Calculations on a neutral As atom on N's site in clean AlN (10-10) (1.23 nm² surface cell) with r²SCAN+rVV10 (remark: includes a rearrangement of the surface) yield a mean As–host bond length with As two atomic layers below the topmost layer of 2.42 angstrom.